Simulation summary

[rev-vdW-DF2//r2SCAN+rVV10] clean In2O3(111) surface of the bixbyite phase, ligand transfer O* + MoF6 → O-MoF5* + F*, which hands F to a top In atom (originally bonded to 5 O), lateral cell area of 1.78 nm² (remark: not checked against measurements; the ligand ends on another atom): reaction energy (from the separated reactants to the product) = -1.67 eV
[DFT-r2SCAN] Ta (No. 136), He interstitial defect (He_i), alternative low-energy site, He coordinated by 4 Ta, 1.83 Å from the nearest ideal Ta position: shortest He-Ta distance = 1.99 Å
[HSE06 ΔSCF on r2SCAN+rVV10 geometries] a-Ta2O5 functionalized with OH at 4.7 groups/nm², surface O atom (bonded to 2 Ta, and to Al of the adsorbate; 2.5 Å below the adsorbate-free surface's top heavy atom) beside the adsorbed product of the step O-H* + O-AlMe2* → (O)2AlMe* + CH4 (earlier: AlMe3 monomer binds at O-H and loses Me as CH4), coverage 0.79 × 10¹⁴ cm⁻² (remark: its lab check passed, but had no case like this; one small patch, and a learned potential made the glass; the surface is metastable, as it has a lower form; the product may have lower forms): core-level O 1s binding energy (from the vacuum level of the adsorbate-free surface, calibrated to one measured line) = 536.07 eV, core-level O 1s binding-energy shift (relative to the substrate's own line) = 0.75 eV
[DFT-r2SCAN] 2 H added to a regular Si-Si bond near the interface of SiO2 on Si-strained Si0.75Ge0.25(001), 1.6 angstroms inside the Si0.75Ge0.25 from interface 1 (remark: one site in one model; shallow levels aren't counted; includes a wider rearrangement of the stack; its depth differs with its charge): stable charge across the gap of Si0.75Ge0.25 = 0.00 e
[r2SCAN+rVV10] bare Ir(111), band of the Ir-F stretch of F bonded to Ir (mixed with the skeletal bend at B bonded to two F and Ir; one mode per cell) at the reacting site before the step F* + BF2* → BF3 (earlier: BF3 dissociates at its bond to F), 1.0 nm² cell (remark: such values missed their lab check in r2SCAN+rVV10): harmonic wavenumber = 533 cm-1
[r2SCAN ΔSCF on r2SCAN+rVV10 geometries] hydroxylated w-ZnO(0001) with a bridging OH coverage of 5.6 nm⁻², C atom (in C8H21N2Sn; bonded to 3 H and N; one of 4 alike) of the adsorbed product of the step O-H* + Sn(tBu)(NMe2)3 → O-Sn(tBu)(NMe2)2* + HNMe2, coverage 0.92 × 10¹⁴ cm⁻² (remark: its lab check passed, but had no case like this; the slab has an unscreened polarization field; the slab's own field lowers the top's lines by roughly 0.2 eV against the substrate's; the product may have lower forms): core-level C 1s binding energy (from the vacuum level of the adsorbate-free surface, calibrated to one measured line) = 288.54 eV
[r2SCAN+rVV10//rev-vdW-DF2] bond scission step ScI3* → ScI2* + I* on the Al/Sc-terminated (111) facet of Al3Sc decorated with Al adatoms at 16.4 nm⁻², simulation cell of 1.16 nm² in the surface plane (remark: the same calculation in rev-vdW-DF2 missed its lab check on clean surfaces' barriers; the surface itself rearranges; the barrier may be too high, as the path starts above the reactants' lowest state; the saddle has no imaginary mode on a rigid slab; the saddle is mainly another motion than the bond's breaking): activation barrier from the adsorbed reactant = 0.78 eV
[DFT-PBEsol] Si(100)-(2×1) with the dangling bond of each dimer atom saturated by H, band of the bend of CH bonded to two C (mixed with the C-C stretch of CH bonded to two C; the highest in wavenumber of 9 such; one mode per cell) at the reacting site after the step Si-H* + SiPh(OMe)3 → Si-SiPh(OMe)2* + MeOH, lateral cell size 1.2 nm² (remark: not checked against measurements; the product may have lower forms): infrared intensity (per cell, field normal to the surface) = 0.2 km/mol
[DFT-HSE06] rhombohedral perovskite LaAlO3, Fe on the Al site (Fe_Al), most favourable atomic arrangement for each defect charge (remark: rough, as the host's stress is far from linear; the spin is unsure; the supercell may bias an open shell's anisotropy; not checked against measurements): lowest principal value of the elastic dipole (positive if it expands the crystal) (charge +1, Fermi level at the valence band top) = -0.8 eV, middle principal value of the elastic dipole (positive if it expands the crystal) (charge +1, Fermi level at the valence band top) = -0.2 eV, highest principal value of the elastic dipole (positive if it expands the crystal) (charge +1, Fermi level at the valence band top) = 0.8 eV
[DFT-r2SCAN] amorphous GaZnO_x (Ga/Zn = 1/5), O atom (bonded to 1 Ga and 3 Zn; 2.90 Å from the defect) at interstitial H (charge -1; as H on metal; nearest metals Zn at 1.7 Å, Zn at 1.8 Å, Zn at 2.8 Å, Zn at 3.3 Å and Zn at 3.4 Å) (remark: such values missed their lab check; a learned potential made the glass; usually not the lowest form at this charge): quadrupole coupling C_Q of ¹⁷O = -2.66 MHz, field-gradient asymmetry η = 0.73
[DFT-r2SCAN] Ti lattice diffusion in face-centred cubic Rh (remark: this method missed its lab check): energy of the substitutional Ti above the most stable state of Ti there = 0.00 eV, energy of the pair of substitutional Ti and a vacancy on Rh sites above the most stable state of Ti there = 1.72 eV
[r2SCAN+rVV10] non-crystalline SiC hydrogenated to 42 at.% H (cell formula Si40C44H60), one NO molecule, single-cell bottleneck, center-to-nearest-atom distance 1.84 Å in the pristine glass, closest approach 1.84 Å between N and H (remark: not checked against measurements; the glass is a bond-switching model; the search can miss sites where the gas takes an electron or reacts; for the intact gas, which may also react with the glass): barrier to permeation (highest point of the easiest path through the glass, relative to the free gas) = 1.33 eV, barrier to diffusion (highest point of the easiest path through the glass, relative to the lowest site) = 1.70 eV, zero-point correction to the barrier to permeation = 0.05 eV
[r2SCAN+rVV10 on r2SCAN geometries] initially bare MgO(100), with O replaced by 2 F at 2.8 per nm², recoil ejection of F from the surface, F recoil perpendicular to and away from the surface, site 2.01 Å below the outermost atom, 4 F–Mg surface bonds, cell area 1.41 nm², 0 K (remark: not checked against measurements): frozen-atom removal energy (to take neutral F far away with every atom frozen) = 7.82 eV
[G0W0@ωB97X-D3(BJ)//ωB97X-D3(BJ)] gaseous BH(OH2), name: aquahydridoboron (remark: not checked against measurements; a structure keeps a stray imaginary mode): binding energy of occupied level 5 (counted from the highest, with levels of like energy grouped) = 21.9 eV, binding energy of occupied level 6 (counted from the highest, with levels of like energy grouped) = 35.2 eV
[HISS] interstitial O near the interface of SiO2 on the polar faces of GaN, 5.1 Å into the GaN from interface 2, the N face, (000-1), of GaN against SiO2, bonded to 4 Ga at charge +2, bonded to 3 Ga at charge -2 (remark: one site in one model; the same calculation in HSE06 missed its lab check): transition level above valence band of GaN (0/-2) = 3.32 eV
[G0W0@ωB97X-D3(BJ)//ωB97X-D3(BJ)] gaseous TeMe(SH), name: methyl(sulfanyl)tellurium (remark: not checked against measurements): binding energy of occupied level 8 (counted from the highest, with levels of like energy grouped) = 22.6 eV, binding energy of occupied level 9 (counted from the highest, with levels of like energy grouped) = 23.4 eV
[HSE06 on r2SCAN geometries] amorphous GaZnO_x (Ga/Zn = 2/1), O atom (bonded to 1 Ga and 2 Zn; 3.18 Å from the defect) at an O vacancy holding one H (charge +1; as H on metal; the missing O was bonded to 2 Ga and 1 Zn; nearest metals Ga at 1.8 Å, Zn at 2.1 Å, Ga at 2.7 Å, Ga at 3.6 Å and Ga at 3.6 Å) (remark: such values missed their lab check; a learned potential made the glass): quadrupole coupling C_Q of ¹⁷O = 6.02 MHz
[PW6B95-D3(BJ)//ωB97X-D3(BJ)] bimolecular gas-phase exchange GaF3 + SnCl4 → GaClF2 + SnCl3F (remark: not checked against measurements): reaction enthalpy at 298 K = -2.8 kJ/mol
[DFT-PBEsol] aminated monoclinic HfO2(001), with 3.8 bridging NH2 and 3.8 bridging OH per nm², band of the Hf-O stretch of O bonded to Hf and Mo (mixed with the antisymmetric Hf-N stretch of NH bonded to two Hf and Mo; the higher in wavenumber of 2 such; one mode per cell) at the reacting site after the step N-H* + MoO2Cl2 → N-MoO2Cl* + HCl, 1.1 nm² cell (remark: such values missed their lab check in r2SCAN+rVV10; the product may have lower forms; less sure, as it couples to atoms that were held): harmonic wavenumber = 445 cm-1
[r2SCAN-D4//rev-vdW-DF2] solid Fe(C8H14NO)2 (C8H14NO has SMILES CC([O-])=CC(C)=NC(C)C), molecular crystal, space group Iba2, 4 formula units per primitive cell (remark: the same calculation in rev-vdW-DF2 missed its lab check on differences between like compounds): sublimation enthalpy at 298 K = 124.3 kJ/mol
[DFT-r2SCAN] an NbOI2-type monolayer of TiOCl2, relaxed from a polar start (remark: not checked against measurements; another form is lower than the polar one): computed band gap = 2.4 eV
[DFT-HSE06] C_i near the Al2O3/4H-SiC(0001) interface, 1.1 Å inside the a-Al2O3 layer, measured from interface 1 with the Si-face (0001) of 4H-SiC, charge +2: bonded to 1 Al + 2 O, charge -2: bonded to 3 Al + 1 O (remark: one site in one model; includes a wider rearrangement of the stack; its depth differs with its charge; this method missed its lab check): effective correlation energy U (charge 0) = 1.08 eV
[r2SCAN ΔSCF on HSE06 geometries] nitrided SiO2 on Si(001), N atom (bonded to 3 Si at 1.73 to 1.75 Å; 2.7 Å from the defect's centre; 0.3 Å into the amorphous SiO2 from the interface) at a regular Si-Si bond with added O (charge 0; 1.1 Å into the Si from the interface) in a stack (remark: atoms' shifts narrowly missed their lab check; one small model of the interface): core-level N 1s binding-energy shift (relative to the same atom without the defect) = -0.03 eV
[RPBE at r2SCAN's lattice] cubic GaAs, C–S complex (C_As–S_As), charge 0, Cs symmetry, local vibrational mode: the 3rd highest of 3, mainly a stretch of Ga-C: harmonic wavenumber (64-site cell, one k-point) = 539 cm-1